{"compound": "neutral Co atom interacting with a neutral Cs atom in vacuum", "system": "lowest electronic state found, relative to the separated-atom limit", "method": "scalar-relativistic LDA", "remark": "not checked against measurements", "V(r = 2.2 Å) [eV]": -1.555, "V(r = 2.4 Å) [eV]": -1.680}
{"compound": "an isolated pair of neutral Br and Ru atoms", "system": "lowest electronic state found, relative to the separate atoms", "method": "scalar-relativistic r2SCAN", "remark": "not checked against measurements", "V(r = 0.7 Å) [eV]": 731.5, "V(r = 0.8 Å) [eV]": 453.9, "V(r = 0.9 Å) [eV]": 286.1, "V(r = 1 Å) [eV]": 179.5, "V(r = 1.1 Å) [eV]": 111.8, "V(r = 1.2 Å) [eV]": 70.01}
{"compound": "neutral Co atom interacting with a neutral Y atom in vacuum", "system": "lowest electronic state found, relative to the separated-atom limit", "method": "scalar-relativistic MP2", "remark": "not checked against measurements; less sure, as one determinant describes the pair poorly; far from CCSD(T), as second order isn't enough", "V(r = 1.3 Å) [eV]": 13.98, "V(r = 1.4 Å) [eV]": 4.260, "V(r = 1.5 Å) [eV]": -1.561, "V(r = 1.6 Å) [eV]": -4.333}
{"compound": "neutral N atom interacting with a neutral Ba atom in vacuum", "system": "lowest electronic state found, relative to the separated-atom limit", "method": "scalar-relativistic Hartree-Fock", "remark": "not checked against measurements", "V(r = 0.5 Å) [eV]": 793.3, "V(r = 0.6 Å) [eV]": 456.3, "V(r = 0.7 Å) [eV]": 280.4, "V(r = 0.8 Å) [eV]": 178.8, "V(r = 0.9 Å) [eV]": 113.2, "V(r = 1 Å) [eV]": 70.17}
{"compound": "neutral Sr atom interacting with a neutral Xe atom in vacuum", "system": "lowest electronic state found, relative to the separated-atom limit", "method": "scalar-relativistic Hartree-Fock", "remark": "not checked against measurements", "V(r = 0.35 Å) [eV]": 8103.7, "V(r = 0.4 Å) [eV]": 5563.5, "V(r = 0.45 Å) [eV]": 3976.1, "V(r = 0.5 Å) [eV]": 2953.2, "V(r = 0.6 Å) [eV]": 1731.0, "V(r = 0.7 Å) [eV]": 1036.7}
{"compound": "neutral Be atom interacting with a neutral Te atom in vacuum", "system": "lowest electronic state found, relative to the separated-atom limit", "method": "scalar-relativistic PBE0", "remark": "not checked against measurements", "V(r = 0.9 Å) [eV]": 67.54, "V(r = 1 Å) [eV]": 44.75, "V(r = 1.1 Å) [eV]": 30.01, "V(r = 1.2 Å) [eV]": 19.86, "V(r = 1.3 Å) [eV]": 12.62, "V(r = 1.4 Å) [eV]": 7.404}
{"compound": "neutral Mg atom interacting with a neutral Ta atom in vacuum", "system": "lowest electronic state found, relative to the separated-atom limit", "method": "scalar-relativistic Hartree-Fock", "remark": "not checked against measurements; lacks spin-orbit coupling, which matters here", "V(r = 0.9 Å) [eV]": 165.2, "V(r = 1 Å) [eV]": 110.5, "V(r = 1.1 Å) [eV]": 73.63, "V(r = 1.2 Å) [eV]": 49.45, "V(r = 1.3 Å) [eV]": 33.74, "V(r = 1.4 Å) [eV]": 23.56}
{"compound": "an isolated pair of neutral Si and Zr atoms", "system": "lowest electronic state found, relative to the separate atoms", "method": "scalar-relativistic PBE0", "remark": "not checked against measurements", "V(r = 1.1 Å) [eV]": 70.91, "V(r = 1.2 Å) [eV]": 45.62, "V(r = 1.3 Å) [eV]": 28.90, "V(r = 1.4 Å) [eV]": 18.14, "V(r = 1.5 Å) [eV]": 11.05, "V(r = 1.6 Å) [eV]": 6.177}
{"compound": "neutral V atom interacting with a neutral Xe atom in vacuum", "system": "lowest electronic state found, relative to the separated-atom limit", "method": "scalar-relativistic r2SCAN", "remark": "not checked against measurements", "V(r = 0.7 Å) [eV]": 648.1, "V(r = 0.8 Å) [eV]": 411.0, "V(r = 0.9 Å) [eV]": 272.2}
{"compound": "neutral Li atom interacting with a neutral Ge atom in vacuum", "system": "lowest electronic state found, relative to the separated-atom limit", "method": "scalar-relativistic LDA", "remark": "not checked against measurements", "V(r = 0.7 Å) [eV]": 77.19, "V(r = 0.8 Å) [eV]": 47.18, "V(r = 0.9 Å) [eV]": 29.94, "V(r = 1 Å) [eV]": 19.66, "V(r = 1.1 Å) [eV]": 13.22, "V(r = 1.2 Å) [eV]": 8.989}
{"compound": "neutral Na atom interacting with a neutral Kr atom in vacuum", "system": "lowest electronic state found, relative to the separated-atom limit", "method": "scalar-relativistic LDA", "remark": "not checked against measurements", "V(r = 1.1 Å) [eV]": 52.01, "V(r = 1.2 Å) [eV]": 37.20, "V(r = 1.3 Å) [eV]": 26.67, "V(r = 1.4 Å) [eV]": 18.95, "V(r = 1.5 Å) [eV]": 13.32, "V(r = 1.6 Å) [eV]": 9.277}
{"compound": "an isolated pair of neutral Al and Cs atoms", "system": "lowest electronic state found, relative to the separate atoms", "method": "scalar-relativistic Hartree-Fock", "remark": "not checked against measurements", "V(r = 2 Å) [eV]": 6.035, "V(r = 2.2 Å) [eV]": 3.370, "V(r = 2.4 Å) [eV]": 1.840, "V(r = 2.6 Å) [eV]": 0.927, "V(r = 2.8 Å) [eV]": 0.388}
{"compound": "an isolated pair of neutral He and Co atoms", "system": "lowest electronic state found, relative to the separate atoms", "method": "scalar-relativistic LDA", "remark": "not checked against measurements", "V(r = 1.2 Å) [eV]": 1.770, "V(r = 1.3 Å) [eV]": 0.902, "V(r = 1.4 Å) [eV]": 0.505, "V(r = 1.5 Å) [eV]": 0.507, "V(r = 1.6 Å) [eV]": 0.304, "V(r = 1.8 Å) [eV]": 0.141}
{"compound": "neutral He atom interacting with a neutral Tc atom in vacuum", "system": "lowest electronic state found, relative to the separated-atom limit", "method": "scalar-relativistic r2SCAN", "remark": "not checked against measurements", "V(r = 0.3 Å) [eV]": 777.1, "V(r = 0.35 Å) [eV]": 550.1, "V(r = 0.4 Å) [eV]": 394.2, "V(r = 0.45 Å) [eV]": 285.7, "V(r = 0.5 Å) [eV]": 209.8}
{"compound": "neutral Ar atom interacting with a neutral Mo atom in vacuum", "system": "lowest electronic state found, relative to the separated-atom limit", "method": "scalar-relativistic Hartree-Fock", "remark": "not checked against measurements", "V(r = 2 Å) [eV]": 4.090, "V(r = 2.2 Å) [eV]": 2.192, "V(r = 2.4 Å) [eV]": 1.248, "V(r = 2.6 Å) [eV]": 0.755, "V(r = 2.8 Å) [eV]": 0.480, "V(r = 3 Å) [eV]": 0.314}
{"compound": "neutral Ag atom interacting with a neutral Ta atom in vacuum", "system": "lowest electronic state found, relative to the separated-atom limit", "method": "scalar-relativistic ωB97M-V", "remark": "not checked against measurements; lacks spin-orbit coupling, which matters here", "V(r = 1.8 Å) [eV]": 6.713, "V(r = 2 Å) [eV]": 2.306, "V(r = 2.2 Å) [eV]": 0.168, "V(r = 2.4 Å) [eV]": -0.771}
{"compound": "neutral He atom interacting with a neutral Br atom in vacuum", "system": "lowest electronic state found, relative to the separated-atom limit", "method": "scalar-relativistic PBE0", "remark": "not checked against measurements", "V(r = 0.7 Å) [eV]": 62.25, "V(r = 0.8 Å) [eV]": 38.58, "V(r = 0.9 Å) [eV]": 25.11, "V(r = 1 Å) [eV]": 17.12, "V(r = 1.1 Å) [eV]": 11.86, "V(r = 1.2 Å) [eV]": 8.308}
{"compound": "neutral Rb atom interacting with a neutral Rh atom in vacuum", "system": "lowest electronic state found, relative to the separated-atom limit", "method": "scalar-relativistic PBE0", "remark": "not checked against measurements", "V(r = 2.2 Å) [eV]": -0.414}
{"compound": "neutral Co atom interacting with a neutral Ba atom in vacuum", "system": "lowest electronic state found, relative to the separated-atom limit", "method": "scalar-relativistic Hartree-Fock", "remark": "not checked against measurements", "V(r = 0.3 Å) [eV]": 9150.4, "V(r = 0.35 Å) [eV]": 6150.8, "V(r = 0.4 Å) [eV]": 4318.3, "V(r = 0.45 Å) [eV]": 3056.8, "V(r = 0.5 Å) [eV]": 2178.1, "V(r = 0.6 Å) [eV]": 1186.1}
{"compound": "an isolated pair of neutral Na and Lu atoms", "system": "lowest electronic state found, relative to the separate atoms", "method": "scalar-relativistic MP2", "remark": "not checked against measurements", "V(r = 0.25 Å) [eV]": 7468.8, "V(r = 0.3 Å) [eV]": 4793.0, "V(r = 0.35 Å) [eV]": 3167.1, "V(r = 0.4 Å) [eV]": 2178.7, "V(r = 0.45 Å) [eV]": 1550.2, "V(r = 0.5 Å) [eV]": 1127.1}
{"compound": "neutral He atom interacting with a neutral B atom in vacuum", "system": "lowest electronic state found, relative to the separated-atom limit", "method": "scalar-relativistic MP2", "remark": "not checked against measurements", "V(r = 0.6 Å) [eV]": 23.72, "V(r = 0.7 Å) [eV]": 13.64, "V(r = 0.8 Å) [eV]": 8.332, "V(r = 0.9 Å) [eV]": 5.581, "V(r = 1 Å) [eV]": 3.927, "V(r = 1.1 Å) [eV]": 2.933}
{"compound": "neutral B atom interacting with a neutral V atom in vacuum", "system": "lowest electronic state found, relative to the separated-atom limit", "method": "scalar-relativistic CCSD(T)", "remark": "not checked against measurements", "V(r = 1.5 Å) [eV]": -0.181, "V(r = 1.6 Å) [eV]": -0.733}
{"compound": "neutral C atom interacting with a neutral Cu atom in vacuum", "system": "lowest electronic state found, relative to the separated-atom limit", "method": "scalar-relativistic PBE0", "remark": "not checked against measurements", "V(r = 0.125 Å) [eV]": 8460.9, "V(r = 0.15 Å) [eV]": 6127.3, "V(r = 0.2 Å) [eV]": 3474.6, "V(r = 0.25 Å) [eV]": 2137.6, "V(r = 0.3 Å) [eV]": 1409.3, "V(r = 0.35 Å) [eV]": 980.6}
{"compound": "neutral Ne atom interacting with a neutral Rh atom in vacuum", "system": "lowest electronic state found, relative to the separated-atom limit", "method": "scalar-relativistic CCSD(T)", "remark": "not checked against measurements", "V(r = 2.6 Å) [eV]": 0.141, "V(r = 2.8 Å) [eV]": 0.076}
{"compound": "neutral N atom interacting with a neutral Ti atom in vacuum", "system": "lowest electronic state found, relative to the separated-atom limit", "method": "scalar-relativistic ωB97M-V", "remark": "not checked against measurements", "V(r = 0.8 Å) [eV]": 61.73, "V(r = 0.9 Å) [eV]": 32.13, "V(r = 1 Å) [eV]": 15.76, "V(r = 1.1 Å) [eV]": 6.408, "V(r = 1.2 Å) [eV]": 0.930, "V(r = 1.3 Å) [eV]": -2.221}
{"compound": "neutral Mg atom interacting with a neutral Ni atom in vacuum", "system": "lowest electronic state found, relative to the separated-atom limit", "method": "scalar-relativistic Hartree-Fock", "remark": "not checked against measurements", "V(r = 0.15 Å) [eV]": 11286.0, "V(r = 0.2 Å) [eV]": 6449.4, "V(r = 0.25 Å) [eV]": 4113.0, "V(r = 0.3 Å) [eV]": 2709.4, "V(r = 0.35 Å) [eV]": 1820.1, "V(r = 0.4 Å) [eV]": 1264.1}
{"compound": "an isolated pair of neutral Br and Zr atoms", "system": "lowest electronic state found, relative to the separate atoms", "method": "scalar-relativistic PBE0", "remark": "not checked against measurements", "V(r = 1.3 Å) [eV]": 53.43, "V(r = 1.4 Å) [eV]": 34.79, "V(r = 1.5 Å) [eV]": 21.85, "V(r = 1.6 Å) [eV]": 13.00, "V(r = 1.8 Å) [eV]": 2.819, "V(r = 2 Å) [eV]": -1.793}
{"compound": "isolated Ba⁰–Ba⁰ atom pair", "system": "lowest electronic state found, relative to the separated-atom limit", "method": "scalar-relativistic LDA", "remark": "not checked against measurements", "V(r = 0.8 Å) [eV]": 799.3, "V(r = 0.9 Å) [eV]": 515.4, "V(r = 1 Å) [eV]": 344.5, "V(r = 1.1 Å) [eV]": 239.7, "V(r = 1.2 Å) [eV]": 171.1, "V(r = 1.3 Å) [eV]": 124.0}
{"compound": "neutral Ag atom interacting with a neutral Sb atom in vacuum", "system": "lowest electronic state found, relative to the separated-atom limit", "method": "scalar-relativistic MP2", "remark": "not checked against measurements", "V(r = 1.3 Å) [eV]": 72.41, "V(r = 1.4 Å) [eV]": 45.79, "V(r = 1.5 Å) [eV]": 28.78, "V(r = 1.6 Å) [eV]": 17.82, "V(r = 1.8 Å) [eV]": 6.104, "V(r = 2 Å) [eV]": 1.193}
{"compound": "neutral He atom interacting with a neutral Be atom in vacuum", "system": "lowest electronic state found, relative to the separated-atom limit", "method": "scalar-relativistic LDA", "remark": "not checked against measurements", "V(r = 2 Å) [eV]": 0.383, "V(r = 2.2 Å) [eV]": 0.219, "V(r = 2.4 Å) [eV]": 0.116, "V(r = 2.6 Å) [eV]": 0.055, "V(r = 2.8 Å) [eV]": 0.021, "V(r = 3 Å) [eV]": 0.003}
{"compound": "neutral He atom interacting with a neutral Mo atom in vacuum", "system": "lowest electronic state found, relative to the separated-atom limit", "method": "scalar-relativistic MP2", "remark": "not checked against measurements", "V(r = 0.7 Å) [eV]": 73.30, "V(r = 0.8 Å) [eV]": 46.32, "V(r = 0.9 Å) [eV]": 30.27, "V(r = 1 Å) [eV]": 19.84, "V(r = 1.1 Å) [eV]": 13.10, "V(r = 1.2 Å) [eV]": 8.779}
{"compound": "an isolated pair of neutral B and Cd atoms", "system": "lowest electronic state found, relative to the separate atoms", "method": "scalar-relativistic LDA", "remark": "not checked against measurements", "V(r = 0.9 Å) [eV]": 63.63, "V(r = 1 Å) [eV]": 40.17, "V(r = 1.1 Å) [eV]": 25.95, "V(r = 1.2 Å) [eV]": 16.87, "V(r = 1.3 Å) [eV]": 10.91, "V(r = 1.4 Å) [eV]": 6.878}